DFT results

Al_Mo substitutional defect at the (103) symmetric [010]-tilt grain boundary in C11b MoSi2, one impurity atom per 0.99 nm² by RPBE (remark: not checked against measurements) → minimum segregation energy over all sites, relative to a substitutional site in bulk MoSi2 (negative if bound) -0.55 eV
Al in place of Si at the coincidence heterointerface of tetragonal MoSi2(110) and Si-terminated zinc-blende (3C) SiC(111), most compressed Si site substituted (one solute per 0.71 nm²), 4:9 commensurate cells, misorientation 0.1°, SiC strains -2% and -2.3% by r²SCAN (remark: not checked against measurements; an idealized interface, with no sites tried inside the SiC) → ΔE_seg from a substitutional site in bulk MoSi2 (negative = attractive) 0.53 eV